First-principles data

Calculations on ZrZnGa2 (space group P42/mmc) with r2SCAN yield a density of 7.45 g/cm3, a formation energy ΔE_cp relative to the most competing phases of -12 meV per atom, an atomization energy per atom of 3.74 eV/atom and a Fermi-level density of states of 0.23 per eV per atom.
With PBEsol, we obtain for NiNdGe (space group Pnma) a mean atomic volume of 18.4 Å³/atom.